First-principles data

| Formula | Symmetry | System | Theory | Remark | Result |
|---|---|---|---|---|---|
| fluorinated monoclinic HfO2(001), with 7.6 bridging F per nm², after adsorbing 3.8 HF per nm² | - | surface area of 1.05 nm² per cell | RPBE//r2SCAN+rVV10 | the starting surface has a lower form | change in the vacuum level from the unmodified surface, with potentials aligned deep in the slab 0.21 eV |
| α-cristobalite SiO2(101) slab bearing 4.9 single silanols (≡Si-OH) per square nanometer of surface | - | band of the rock of CH3 bonded to Si (mixed with the antisymmetric Si-C stretch of CH3 bonded to Si; the 3rd highest in wavenumber of 3 such; one mode per cell) at the reacting site before the step O-SiMe3* + BCl3 → O-BCl2* + SiMe3Cl (earlier: SiMe3(NMe2) binds at O-H and loses NMe2 as HNMe2), in-plane cell area of 1.6 nm² | rev-vdW-DF2 | not checked against measurements | per-cell infrared absorption intensity for light polarized normal to the surface 0.8 km/mol |
| Zr impurity at the (11-24) symmetric tilt boundary with [1-100] tilt axis in hexagonal close-packed Ru | - | segregation site: most open Ru, boundary area per solute atom = 0.65 nm² | r2SCAN | this method missed its lab check | segregation energy ΔE_seg from a bulk Ru substitutional site (negative if bound) -1.13 eV |
| near-interface oxygen vacancy in a-ZrO2/a-Al2O3 | - | 0.1 Å deep in a-Al2O3, measured from interface 1 | r2SCAN | one site in one model; a metastable level in HSE06; the glass itself may hold the carrier; a nearby site is lower; a lower state of another sort isn't counted; the same calculation in HSE06 missed its lab check | 0/-1 trap level above the valence band edge of amorphous ZrO2 3.66 eV |
| amorphous indium gallium oxide with an atomic In:Ga ratio of 1:2 | - | O atom (bonded to 2 Ga; to 1 In and 2 Ga without the defect; 2.67 Å from the defect) at an O vacancy holding one H (charge -1; as H on metal; the missing O was bonded to 2 In and 1 Ga; nearest metals Ga at 1.6 Å, In at 2.4 Å, In at 2.5 Å, Ga at 3.2 Å and Ga at 3.4 Å) | HSE06 on r2SCAN geometries | such values missed their lab check; a learned potential made the glass; metals trap two of the electrons, and in HSE06 such forms are almost never as stable as charge +1; includes a lasting rearrangement of the glass | electric quadrupole coupling constant C_Q of the O-17 nucleus -6.84 MHz |
| cubic Y2O3 | Ia-3 | Si on Y's site next to a vacancy of O, charge +3, C1 symmetry, local vibrational mode: the 4th highest of 4, mainly a stretch of O-Si | r2SCAN | - | modal KE fraction (O neighbour, 1.68 Å from defect Si) 0.44; mode kinetic energy fraction on O at 1.67 Å from the defect Si atom (higher value of 2 such neighbors) 0.21; kinetic energy distribution (KED) fraction for the more weakly contributing of 2 O atoms located 1.67 Å from the defect Si 0.16; mode kinetic energy fraction on the defect Si 0.12; modal KE fraction (O neighbour, 1.69 Å from defect Si) 0.03 |
| amorphous gallium zinc oxide with an atomic Ga:Zn ratio of 5:1 | - | Ga atom (bonded to 4 O; 2.92 Å from the defect) at an O vacancy holding two H (charge 0; as two H on metals; the missing O was bonded to 3 Ga; nearest metals Ga at 1.7 Å, Ga at 1.9 Å, Ga at 2.0 Å, Ga at 3.2 Å and Zn at 3.2 Å) | HSE06 on r2SCAN geometries | such values missed their lab check; a learned potential made the glass; includes a lasting rearrangement of the glass | C_Q (e²qQ/h) of ⁷¹Ga 27.4 MHz |
| the reaction Mo(CH2CHCH2)Cp(CO)2* + O* → MoCp(CO)2* + CH2CH(CH2)O* on Mo(110) precovered with 4.6 O per nm² | - | 1.75 nm² cell | r2SCAN+rVV10//rev-vdW-DF2 | the same calculation in rev-vdW-DF2 missed its lab check on clean surfaces' barriers; only an estimate, as no saddle converged; the clean surface's cell may differ in width; the clean surface's value is doubtful | transition-state destabilisation relative to the clean surface, both energies referenced to the gas (positive = less stable) 1.08 eV |
| Si(100) 2×1 with both atoms of every dimer bearing one Cl | - | etch step Cl(g) → Cl (on its neighbour Si), with none of the surface's bonds parted (the first reaction of Cl• near the C-Si back bond of (*Si)2(*SiCl)CCl; C in place of the reacting Si atom), surface area of 1.18 nm² per cell | RPBE//r2SCAN+rVV10 | r2SCAN+rVV10 missed its lab check on barriers; a structure isn't fully relaxed; another bond may react more easily; its electronic state is in doubt; semilocal DFT tends to lower or remove radicals' barriers; the etchant has already bound at the start; the saddle covers only part of the step; the saddle may be that of another motion | backward reaction barrier 0.12 eV |
| clean β-Ga2O3(010) surface | - | surface Ga atom (bonded to 3 O, and to Cl of the adsorbate; 0.2 Å below the adsorbate-free surface's top heavy atom) beside reacted HCl (split into Cl (on Ga) and H (on O)), coverage = 0.73/nm2 | PBEsol ΔSCF on r2SCAN+rVV10 geometries | its lab check passed, but had no case like this; the surface is metastable, as it has a lower form; other products may be lower | Ga 2p3/2 binding energy shift relative to the substrate peak 0.04 eV |
| Mn migration along the Σ5 (310)[001] symmetric tilt grain boundary in fcc Ir | - | - | PBEsol | the same calculation in r2SCAN missed its lab check; may depend on the cell's width | migration energy of the Mn interstitial or interstitialcy along [001] 1.24 eV |
| pyridine adsorbed on Ge(110), with one H on each top Ge atom | - | non-dissociative adsorption, θ = 0.74 nm⁻² | RPBE-D3//r2SCAN+rVV10 | not checked against measurements | E_slab+ads − E_slab − E_ads,free -0.35 eV |
| monoclinic ZrO2 | - | vanadium replacing zirconium, charge 0, spin 1/2, about C1 symmetry, nucleus: O with 1 V at 1.76 Å and 2 Zr at 2.27 to 2.28 Å, 1.76 Å from the atom with the most spin | DD-PBE0 on HSE06 geometries | - | Fermi contact hyperfine coupling a_iso of ¹⁷O 7.57 MHz; anisotropic ¹⁷O hyperfine coupling constant b (A∥ = a + 2b) 3.42 MHz; quadrupolar coupling constant χ of oxygen-17 -1.73 MHz; spin density integrated over the atom's Voronoi cell -0.043 electrons |
| GaMe3 adsorbed on AlN(0001), with three F for every four top Al atoms | - | coverage 1.00 per nm², intact | HSE06-D3//r2SCAN+rVV10 | not checked against measurements; the slab has an unscreened polarization field; at best metastable, as a reacted form is lower in r2SCAN+rVV10; a bond of the surface opens | E_slab+ads − E_slab − E_ads,free -2.53 eV |